Computed values

At the r2SCAN level, IrSi2TiY2 (P-4m2, #115) shows a net magnetic moment of 0.24 μB/atom.